Calculations on a two-dimensional crystal of rhombohedral ordered In0.5Ga0.5O in R3m (3 monolayers) with DFT-LDA (remark: doubtful: so small a gap may close between the k-points) yield a calculated band-gap energy of 0.0 eV.
With PET-OMat-S (machine-learned potential), we obtain for hexagonal Ta2NbN3 in P-6 a Voigt–Reuss–Hill shear modulus of 174.6 GPa, a polycrystalline Young's modulus (Hill) of 438.4 GPa, an elastic stiffness coefficient c11 of 501.8 GPa, an elastic stiffness coefficient c12 of 214.4 GPa, an elastic stiffness coefficient c13 of 160.2 GPa and an elastic stiffness coefficient c33 of 622.6 GPa.
With revPBE, we obtain for cubic ordered InSb0.75As0.25 in P-43m an energy relative to the composition-weighted average of InSb and InAs in their F-43m forms of 15.06 meV per atom.
Calculations on hexagonal Mg6AlSn in P-6m2 with GGA-PBE yield a mean atomic volume of 22 Å³/atom.